compound  symmetry  method  DOS(E_F) [per eV per atom]
Ir2InAl  P4/mmm  r2SCAN  0.32
RuIr  Pmma, orthorhombic  r2SCAN  0.87
Ti3Ga  Pmmn, orthorhombic  r2SCAN  0.67
Sc2Ir  Pnma  r2SCAN  1.24
Y2Nb4Al3C3  C2/c  r2SCAN  0.48
Ta2MoMn  Fm-3m, cubic  r2SCAN  0.40
ZrTi4Ir5  P4/mmm  r2SCAN  0.72
Mg4Pt2Au  R-3m, rhombohedral  r2SCAN  0.36
V2AuAl  I4/mmm  r2SCAN  0.49
FeNi2  C2/m  r2SCAN  0.82
PtCu15Zn4  P4/mmm  r2SCAN  0.28
LaTiB4  P6/mmm, hexagonal  r2SCAN  0.31